Simulation summary

At the EAM (force field) level, gamma-TiAl [P4/mmm] (-1% uniaxial strain along [001]) shows a lowest optical-branch frequency at the BZ center (negative for an imaginary mode) of 279.6 cm^-1.
At the PET-OMAD-S (machine-learned potential) level, AgRhS2 [P-3m1] shows a lowest optical-branch frequency at the BZ center (negative for an imaginary mode) of 43.60 cm^-1.
According to r2SCAN meta-GGA, ZrTi3N2 [Imma] (at 4 GPa) has a lowest optical-branch frequency at the BZ center (negative for an imaginary mode) of 66.13 cm^-1.
At the r2SCAN+D3(BJ)-ATM level, RbIrS2 [R-3m] (on the lattice of KIrS2) shows a lowest optical-branch frequency at the BZ center (negative for an imaginary mode) of 96.36 cm^-1, an average ε_∞ of 8.129 and a n_avg (long-wavelength limit, mean over directions) of 2.851.
According to rev-vdW-DF2, InS [R-3m] (-1% biaxial strain in the (0001) plane) has a lowest optical-branch frequency at the BZ center (negative for an imaginary mode) of 45.59 cm^-1.
According to HSE06 hybrid DFT, NaICl2 [R-3m] has a lowest optical-branch frequency at the BZ center (negative for an imaginary mode) of -70.84 cm^-1.
According to r2SCAN meta-GGA, BaSi2 [P6/mmm] (under uniaxial strain of +0.5% in the [11-20] direction) has a lowest optical-branch frequency at the BZ center (negative for an imaginary mode) of -89.47 cm^-1.
At the HISS level, MnFeB2 [Amm2] shows a lowest optical-branch frequency at the BZ center (negative for an imaginary mode) of 241.7 cm^-1.
At the HISS level, Co2Sn2Si [P-3m1] shows a lowest optical-branch frequency at the BZ center (negative for an imaginary mode) of 106.2 cm^-1.
According to r2SCAN+D3(BJ)-ATM, TiO2-II [Pbcn] has a lowest optical-branch frequency at the BZ center (negative for an imaginary mode) of 151.0 cm^-1, an average ε_∞ of 6.690 and a n_avg (long-wavelength limit, mean over directions) of 2.586. As measured, TiO2 (phase not stated) has a refractive index of 2.584 (single crystal). As measured, TiO2 (rutile, P42/mnm) has an electronic permittivity of 7.
According to HSE06 hybrid DFT, VFeB2 [Amm2] (at 10 GPa) (remark: doubtful) has a lowest optical-branch frequency at the BZ center (negative for an imaginary mode) of 240.7 cm^-1.
At the r2SCAN meta-GGA level, Mg2BeZnSe4 [I-42m] shows a lowest optical-branch frequency at the BZ center (negative for an imaginary mode) of 85.00 cm^-1.